Computed values

With HSE06 on r2SCAN geometries, we obtain for a Zn atom (bonded to 3 O and 1 H; to 3 O without the defect; 1.65 Å from the defect) at interstitial H (charge -1; as H on metal; nearest metals Zn at 1.6 Å, Zn at 1.7 Å, In at 2.7 Å, Zn at 2.7 Å and In at 2.8 Å) in amorphous indium-zinc oxide (1:3 In:Zn) (remark: such values missed their lab check; a learned potential made the glass; usually not the lowest form at this charge) a C_Q(⁶⁷Zn) of 19.1 MHz.
Calculations on a Zn atom (bonded to 4 O; 3.99 Å from the defect) at interstitial H (charge -1; as a hydroxyl; nearest metals Ga at 2.4 Å, Zn at 2.5 Å, Zn at 2.6 Å, Zn at 2.7 Å and Ga at 2.9 Å) in amorphous indium gallium zinc oxide with an atomic ratio of In:Ga:Zn = 1:3:6 with HSE06 on r2SCAN geometries (remark: such values missed their lab check; a learned potential made the glass; metals trap two of the electrons, and in HSE06 such forms are almost never as stable as charge +1; includes a lasting rearrangement of the glass) yield a C_Q(⁶⁷Zn) of -12.9 MHz.
Calculations on a Zn atom (bonded to 4 O; 3.31 Å from the defect) at interstitial H (charge -1; as a hydroxyl; nearest metals Ga at 2.5 Å, Ga at 2.7 Å, In at 2.7 Å, Ga at 3.3 Å and Zn at 3.3 Å) in InGaZnO₄ in a low-density amorphous state at 5.24 g/cm³ with DFT-r2SCAN (remark: such values missed their lab check; a learned potential made the glass; metals trap two of the electrons, and in HSE06 such forms are almost never as stable as charge +1; includes a lasting rearrangement of the glass) yield a C_Q(⁶⁷Zn) of 20.6 MHz and an EFG asymmetry parameter η of 0.86.
Calculations on a Zn atom (bonded to 4 O; 3.40 Å from the defect) at interstitial H (charge +1; as a hydroxyl; nearest metals Zn at 2.5 Å, Zn at 2.6 Å, In at 2.8 Å, Zn at 2.8 Å and Zn at 2.9 Å) in amorphous indium gallium zinc oxide with an atomic ratio of In:Ga:Zn = 1:1:2 with LAK on r2SCAN geometries (remark: such values missed their lab check; a learned potential made the glass) yield a C_Q(⁶⁷Zn) of -16.9 MHz.
Calculations on a Zn atom (bonded to 4 O at 1.95 to 2.17 Å) in amorphous indium gallium zinc oxide with an atomic ratio of In:Ga:Zn = 5:1:3 (quenched sample no. 4, free of defects) with LAK on r2SCAN geometries (remark: such values missed their lab check; a learned potential made the glass) yield a C_Q(⁶⁷Zn) of 29.9 MHz.
With DFT-r2SCAN, we obtain for a Zn atom (neighbours O at 1.88, 1.89 and 1.93 Å; nearest metal Ga at 2.77 Å; 2.05 Å from the defect) at an O vacancy (charge +2; the missing O was bonded to 1 In and 3 Zn; nearest metals Zn at 1.9 Å, Zn at 2.1 Å, In at 2.2 Å, Zn at 2.5 Å and Zn at 3.6 Å) in amorphous indium gallium zinc oxide with an atomic ratio of In:Ga:Zn = 1:1:4 (remark: such values missed their lab check; a learned potential made the glass) a C_Q(⁶⁷Zn) of 51.8 MHz and an EFG asymmetry parameter η of 0.19.
Calculations on a Zn atom (bonded to 4 O; 3.44 Å from the defect) at an O vacancy holding two H (charge +2; as one H on metal and a hydroxyl; the missing O was bonded to 2 In and 2 Zn; nearest metals Zn at 1.9 Å, In at 2.0 Å, In at 2.3 Å, Zn at 3.0 Å and Zn at 3.5 Å) in amorphous In-Zn oxide (In:Zn = 1:2) with DFT-r2SCAN (remark: such values missed their lab check; a learned potential made the glass; the sign means little, as η is near 1) yield a C_Q(⁶⁷Zn) of -7.1 MHz and an EFG asymmetry parameter η of 0.94.
Calculations on a Zn atom (bonded to 4 O at 1.95 to 2.05 Å) in amorphous indium gallium zinc oxide with an atomic ratio of In:Ga:Zn = 1:3:2 (quenched sample no. 1, free of defects) with LAK on r2SCAN geometries (remark: such values missed their lab check; a learned potential made the glass) yield a C_Q(⁶⁷Zn) of 21.1 MHz.
With LAK on r2SCAN geometries, we obtain for a Zn atom (bonded to 4 O at 1.98 to 2.09 Å) in amorphous In-Ga-Zn oxide (In:Ga:Zn = 3:1:2) (defect-free, quenched sample 1) (remark: such values missed their lab check; a learned potential made the glass) a C_Q(⁶⁷Zn) of 25.7 MHz.
With HSE06 on r2SCAN geometries, we obtain for a Zn atom (bonded to 6 O; 2.97 Å from the defect) at interstitial H (charge +1; as a hydroxyl; nearest metals Ga at 2.3 Å, Ga at 2.3 Å, Zn at 2.7 Å, In at 2.8 Å and Zn at 3.0 Å) in amorphous indium gallium zinc oxide with an atomic ratio of In:Ga:Zn = 2:1:2 (remark: such values missed their lab check; a learned potential made the glass) a C_Q(⁶⁷Zn) of 7.5 MHz.
With DFT-r2SCAN, we obtain for a Zn atom (bonded to 5 O; 3.62 Å from the defect) at an O vacancy holding one H (charge -1; as H on metal; the missing O was bonded to 1 In, 2 Ga and 1 Zn; nearest metals Ga at 1.8 Å, In at 2.0 Å, In at 2.2 Å, Zn at 2.5 Å and In at 3.2 Å) in amorphous In-Ga-Zn oxide (In:Ga:Zn = 1:2:1) (remark: such values missed their lab check; a learned potential made the glass; the structure isn't a minimum in HSE06; metals trap two of the electrons, and in HSE06 such forms are almost never as stable as charge +1) a C_Q(⁶⁷Zn) of 18.7 MHz and an EFG asymmetry parameter η of 0.66.
Calculations on a Zn atom (bonded to 4 O at 1.91 to 2.00 Å) in amorphous indium gallium zinc oxide with an atomic ratio of In:Ga:Zn = 2:1:3 (quenched sample no. 1, free of defects) with HSE06 on r2SCAN geometries (remark: such values missed their lab check; a learned potential made the glass) yield a C_Q(⁶⁷Zn) of -10.5 MHz.